Simulation summary

Ga8Te3SeS4, two-dimensional (2D) nanosheet
functional: HSE06@PBE
remark: doubtful
EA: 3.47 eV

SnPbTe2(110) slab (P4/mmm, No. 123), 12.7 Å thick
functional: DFT (PBEsol)
EA: 3.69 eV

InBP2(11-20) slab (R3m, No. 160), 3.6 Å thick
functional: DFT (PBE)
EA: 4.24 eV

Zn2Mg2S3Se(11-20) slab (P3m1, No. 156), 9.9 Å thick
functional: optB88-vdW
EA: 3.33 eV

hexagonal diamond silicon(10-10) slab, H-terminated 6.6 Å slab
functional: revTPSS
EA: 3.70 eV

Hg2SSe (P3m1), (11-20) surface, 4.3 Å film
functional: PBEsol+D3
EA: 3.89 eV

4H-zinc sulfide(10-10) slab, 16.7 Å thick
functional: r2SCAN meta-GGA
EA: 3.79 eV
measured: ZnS (zincblende, F-43m): electron affinity = 3.9 eV

tetradymite-type Sb2SeTe2, two-dimensional (2D) nanosheet, layer count 2
functional: RPBE+D3(BJ)
EA: 4.25 eV